Within r²SCAN, a Ga3Ni4Mn(10-11) slab (R-3m, no. 166) (top layer half a layer of Ni, then Ga, Ni, Ga, Ni and Ga) is found to have a work function Φ of 4.49 eV.
Within r²SCAN, a TaCa6O8(100) slab (Fm-3m, no. 225) (top layer Ca2TaO4, then O) is found to have a work function Φ of 2.09 eV.